DFT results

formula & symmetry & method & result \\
\hline
PdAlTe$_2$ & P$\bar{3}$m1, #164 & r2SCAN+rVV10 & energy above competing phases 147 meV/atom; states at Fermi level 0.29 per eV per atom \\
MnCo2 & P-3m1 & r2SCAN & shear modulus 84 GPa; Young's modulus 214 GPa \\